Simulation summary

[GGA-PBE] CaF2-type chromium dioxide: calculated energy band gap = 0.51 eV
[GGA-PBEsol] Cu10HfSr (P6/mmm), +1.5% equibiaxial strain in (10-10): calculated energy band gap = 0.00 eV
[GGA-PBEsol] TiZrMn2O6 (R3): calculated energy band gap = 1.04 eV
[GGA-PBEsol] Hg3CdSe2Te2 (Pm), -1.2% equibiaxial strain in (001): calculated energy band gap = 0.00 eV